Compound, Symmetry, Theory, D_calc [g/cm^3], ΔE vs. competing phases [meV atom⁻¹], Energy of cohesion [eV/atom]
ordered Cd₀.₂₅Zn₀.₇₅Te, "P4̄3m, cubic", r²SCAN+rVV10, 5.73, 11, 2.57
platinum scandium ruthenium oxide (Pt₁₅Sc₁₆RuO₅₆), "R3̄m, rhombohedral", r²SCAN, 8.04, 4, 5.74